revTPSS run on Ag3W [I4/mmm, tetragonal] finished: density of states within about 0.2 eV of the Fermi energy = 0.970 states/eV per atom, mean Fermi speed = 2.213 10⁵ m/s
PBE+D3(BJ) run on WNbS3Te [P3m1, trigonal] finished: density of states within about 0.2 eV of the Fermi energy = 0.733 states/eV per atom
WC run on Mo2WTaN4 [P3m1, trigonal], ε_[0001] = -1.5%, uniaxial finished: density of states within about 0.2 eV of the Fermi energy = 0.346 states/eV per atom
r2SCAN meta-GGA run on GaAgAu4La2 [R-3m, rhombohedral] finished: density of states within about 0.2 eV of the Fermi energy = 0.471 states/eV per atom